Computed values

formula  space group  case  functional  result
LiC₂HO₂  P-1, #2  (010) facet, 4.7 Å film  r²SCAN  E_surf 0.3 J m-2
Cs₂CoS₂F  P-3m1, #164  neutral fluorine interstitial, 24-atom cell  r²SCAN+rVV10  theoretical widest gap in the density of states around EF 1.083 eV; theoretical E_gap (HOMO-LUMO) 0.000 eV